{"formula": "La3Pt4", "sg": "R-3", "case": "Co_{Pt} defect (site 2 of 3), 1-in-16 replacement", "xc": "SOGGA", "remark": "doubtful: it includes the strain energy of another functional's geometry", "energy of substitution [eV]": 2.2}
{"formula": "CoRu3Sc4", "sg": "I4/mmm", "xc": "r²SCAN", "a-axis lattice constant [Å]": 4.489, "lattice parameter c [Å]": 12.68, "ρ [g/cm3]": 7.047, "average nearest-neighbor distance ⟨dNN⟩ [Å]": 2.742, "shortest interatomic distance [Å]": 2.741}